Simulation summary

[LAK on r2SCAN geometries] amorphous InGaZnO4 of low density (5.24 g/cm³), O atom (bonded to 1 In and 3 Zn; to 2 In and 1 Zn without the defect; 2.52 Å from the defect) at an O vacancy (charge +2; the missing O was bonded to 1 Ga and 2 Zn; nearest metals Zn at 2.1 Å, Zn at 3.1 Å, Zn at 3.3 Å, Zn at 3.4 Å and In at 3.4 Å) (remark: such values missed their lab check; a learned potential made the glass; includes a lasting rearrangement of the glass; the sign means little, as η is near 1): quadrupole coupling C_Q of ¹⁷O = -3.33 MHz